crystal	space group	system	theory	remark	result
KCu2BS3	No. 62	P substituting for S	r2SCAN, against HSE06's band edges	relaxed again to a c axis 8% longer than its try's	depth of the impurity acceptor level above the top of the valence band 1.21 eV; energy separation between the deepest defect level and the nearest band edge 1.21 eV
Zn3Ga4Ge3N10	No. 4	Mg substituting for Ga	r2SCAN, against HSE06's band edges	-	depth of the impurity acceptor level above the top of the valence band 0.26 eV; energy separation between the deepest defect level and the nearest band edge 0.26 eV
La2MgPtO6	No. 14	Ca substituting for La	r2SCAN+rVV10, against HSE06's band edges	-	depth of the impurity acceptor level above the top of the valence band 0.57 eV; energy separation between the deepest defect level and the nearest band edge 0.57 eV
Ca3PbS4	No. 11	P substituting for S	r2SCAN, against HSE06's band edges	-	depth of the impurity acceptor level above the top of the valence band 0.54 eV